Compound, System, Functional, Remark, Result
one additional C atom incorporated in an amorphous Ti₄₇N₃₃O₂₀ matrix, "one cell, most favorable site, Ti–2.04/2.11/2.12/2.18/2.21/2.24 Å", r²SCAN, "a most stable site has a host atom moved to another place, and a lower one may have been missed; a learned potential made the glass", vibrational frequency of C in the fixed host (lowest of three modes) 489 cm⁻¹; vibrational frequency of C in the fixed host (middle of three modes) 569 cm⁻¹; vibrational frequency of C in the fixed host (highest of three modes) 677 cm⁻¹
amorphous oxide of In and Ga in the atomic ratio 2:1, "O atom (bonded to 2 In and 2 Ga; to 2 In and 1 Ga without the defect; 2.57 Å from the defect) at an O vacancy holding one H (charge -1; as H on metal; the missing O was bonded to 2 In and 2 Ga; nearest metals In at 1.6 Å, In at 2.0 Å, Ga at 2.2 Å, Ga at 3.0 Å and Ga at 3.3 Å)", HSE06 on r²SCAN geometries, "such values missed their lab check; a learned potential made the glass; it may ionize in a larger cell; metals trap two of the electrons, and in HSE06 such forms are almost never as stable as charge +1; includes a lasting rearrangement of the glass", quadrupole coupling C_Q of ¹⁷O 2.89 MHz